DFT results

## Mo self-diffusion along the coincidence interface of Mo(110) with Ti(0001), 15:14 coincidence cell, rotation angle 0.4°, Ti strained by 1.4% and -0.6%
r²SCAN results
remark: this method missed its lab check; an idealized interface; metastable, as the host can rebuild around the defect
VFE of Mo: 2.75 eV